First-principles data

Formula, Symmetry, Case, Theory, Calculated minimum direct energy gap [eV]
CaZnTe₂, R3̄m, -, PBEsol, 1.036
RbKCl₂, P4/mmm, uniaxial [100] strain of +1.5%, GW (G₀W₀@PBE), 7.639